monoclinic hafnium(IV) oxide, titanium-nitrogen pair (Ti_Hf–N_i), total magnetization (μB): 1 for q = 0, 0 for q = -1 / DD-r2SCAN (remark: one charge is never the lowest (negative U); such values missed their lab check) / photoluminescence linewidth at 0 K for recombination of a conduction-band electron with the defect in charge state 0 0.58 eV
corundum (aluminum(III) oxide), germanium replacing aluminum, total magnetization (μB): 0 for q = +1, 1 for q = 0 / DD-r2SCAN (remark: one charge is never the lowest (negative U); such values missed their lab check) / PL FWHM (0 K, hole capture, initial charge 0) 0.91 eV
3C-carborundum (F-43m, #216), silicon self-interstitial, total magnetization (μB): 1 for q = +3, 2 for q = +2 / DD-r2SCAN (remark: the spin is unsure; depends on the cell's size; such values missed their lab check) / photoluminescence linewidth at 0 K for recombination of a conduction-band electron with the defect in charge state +3 0.26 eV / PL FWHM (0 K, hole capture, initial charge +2) 0.28 eV
diamond cubic elemental silicon, zinc-silicon pair (Zn_Si–Si_i), total magnetization (μB): 1 for q = +1, 0 for q = 0 / r²SCAN (remark: it has rearranged away from the named sites; such values missed their lab check) / photoluminescence linewidth at 0 K for recombination of a conduction-band electron with the defect in charge state +1 0.04 eV / PL FWHM (0 K, hole capture, initial charge 0) 0.04 eV
zincblende gallium monophosphide, gallium-on-phosphorus antisite, total magnetization (μB): 3 for q = +1, 2 for q = 0 / HISS (remark: the spin is unsure; such values missed their lab check) / photoluminescence linewidth at 0 K for recombination of a conduction-band electron with the defect in charge state +1 0.22 eV / PL FWHM (0 K, hole capture, initial charge 0) 0.20 eV
rutile germanium(IV) oxide, manganese replacing germanium, total magnetization (μB): 3 for q = 0, 4 for q = -1 / r²SCAN (remark: a lower electronic state was found; such values missed their lab check) / PL FWHM (0 K, hole capture, initial charge -1) 0.63 eV
beta-trisilicon tetranitride, interstitial tantalum atom, total magnetic moment 1 μB for q = 0 and 0 μB for q = -1, metastable configuration at q = -1 / DD-r2SCAN (remark: one charge is never the lowest (negative U); such values missed their lab check) / PL FWHM (0 K, hole capture, initial charge -1) 0.51 eV
m-zirconium(IV) oxide, silver replacing zirconium, total magnetization (μB): 1 for q = 0, 0 for q = -1 / DD-r2SCAN (remark: one charge is never the lowest (negative U); the same atoms are lower as another defect; such values missed their lab check) / photoluminescence linewidth at 0 K for recombination of a conduction-band electron with the defect in charge state 0 0.61 eV